We ran PET-MAD-S 1.6 (machine-learned potential) on tetragonal NaCuZnSnSe₄ in I-4, No. 82 and found that its lowest q = 0 optical phonon frequency ν_opt (minus sign if imaginary) is 50.00 cm⁻¹.

We ran BEEF-vdW on rhombohedral ordered CdS₀.₂Se₀.₂Te₀.₆ in R3m, No. 160 and found that its cell volume per atom is 33.8 A^3/atom.

When Ca3LaCd4Si4 in C2/m is calculated with GGA-PBEsol, the heat of formation is -0.41 eV atom⁻¹.

When tetragonal Cu₃AlS₄ in I-42m, No. 121 (+2.25% uniaxial strain along [001], other dimensions held) is calculated with GGA-PBEsol, the electronic DOS in a window of about ±0.2 eV centered on the Fermi energy is 0.675 states/eV per atom, the strain energy is 3.221 meV/atom and the axial stress under uniaxial loading (tensile positive) is 2.609 GPa.